Calculations on TlVF₆ (R3̄m) (in the TlTaF₆ lattice) with mBJ yield a computed energy band gap of 3.33 eV.

Calculations on Zn₄S₃O (P4̄3m) with hybrid DFT (HSE06) yield a computed energy band gap of 2.30 eV.